Calculated properties

HfSnS₃Se (space group Imm2), P at the S position (site 1 of 3), 1 out of 12 / RS-DDH (remark: doubtful) / total magnetic moment per cell 0.000 μB / largest local spin magnetic moment μ_spin 0.001 μB
cubic HfV₂O₇ (space group Pa3̄), In at the Hf position, 1 out of 4 / DFT (r2SCAN) / total magnetic moment per cell 1 μB / largest local spin magnetic moment μ_spin 0.069 μB
wolframite-type GaTaO4 (space group P2/c), Y substituting for Ta, 1 in 4 / DFT (PBEsol) / total magnetic moment per cell 2 μB / largest local spin magnetic moment μ_spin 0.229 μB
wurtzite-derived Mg₂PN₃, Au at the P position, 1 out of 6 / SCAN / total magnetic moment per cell 2 μB / largest local spin magnetic moment μ_spin 0.464 μB